{"compound": "vacuum-separated Hf₀.₅Zr₀.₅O₂ (001) slab containing 6 cation planes and constructed from the antipolar orthorhombic structure (space group Pbca)", "system": "bare slab biaxially strained by +3%, Hf and Zr on alternating cation planes, indices based on a 10.0 × 5.2 × 5.1 Å unit cell", "method": "r2SCAN on r2SCAN+rVV10 geometries", "remark": "not checked against measurements", "E_surf (mean of both faces, relative to the equally strained crystal) [J m-2]": 1.70, "energy relative to the unstrained bulk monoclinic (P21/c) phase [meV per cation]": 612.4, "energy of the bulk counterpart under the same strain above the strain-free bulk P21/c phase [meV per cation]": 118.6, "magnitude of the vacuum-level step across the film [eV]": 0.00}
{"compound": "free-standing ZrO₂ slab (parent phase: monoclinic P21/c, orientation: (-101), cation layers: 8)", "system": "HF uptake: 1 per 35 Å² per face", "method": "PBEsol on r2SCAN+rVV10 geometries", "remark": "not checked against measurements", "E_surf (mean of both faces, relative to the crystal and free HF at 0 K) [J m-2]": 0.35, "energy above the monoclinic bulk (space group P21/c), with HF referenced to the free molecule at 0 K [meV per cation]": 95.7, "binding energy per adsorbed HF relative to the pristine film (negative for favorable binding) [eV]": -2.197}
{"compound": "free-standing HfO₂ slab (parent phase: monoclinic P21/c, orientation: (100), cation layers: 6)", "system": "NH₃ uptake: 2 per 27 Å² per face", "method": "HSE06 on r2SCAN+rVV10 geometries", "remark": "not checked against measurements", "E_surf (mean of both faces, relative to the crystal and free NH3 at 0 K) [J m-2]": 0.62, "energy above the monoclinic bulk (space group P21/c), with NH₃ referenced to the free molecule at 0 K [meV per cation]": 176.2, "binding energy per adsorbed NH₃ relative to the pristine film (negative for favorable binding) [eV]": -1.018}